{"formula": "inverse spinel Fe2O4Ti", "sg": "Imma", "xc": "vdW-DF3-opt2", "magnetic moment per atom [μB/atom]": 0.0, "experiment": "Fe2O4Ti (spinel, Fd-3m): saturation moment per atom = 0.0514 μB"}
{"formula": "CsGeSe4Sm", "sg": "P212121", "case": "lattice parameters and atomic positions from r2SCAN+rVV10", "xc": "r2SCANh", "remark": "4f levels left out", "computed E_gap [eV]": 2.6, "experiment": "band gap = 2.2 eV (orthorhombic)"}